First-principles data

* LuSi (Cmcm), 0.2 at.% excess Si: r2SCAN + dilute-defect thermodynamics (remark: this method missed its lab check on diffusion in compounds; a lower path may exist) effective activation energy at 300 °C of diffusion by the Si antisite-vacancy pair, formation plus migration (along c) 2.13 eV
* ruthenium monosilicide (RuSi) (Pm-3m), 0.2 at.% excess Si: PBEsol + dilute-defect thermodynamics (remark: the same calculation in r2SCAN missed its lab check on diffusion in compounds; may depend on the cell's size) effective activation energy at 300 °C of diffusion by the Si antisite-vacancy pair, formation plus migration 3.72 eV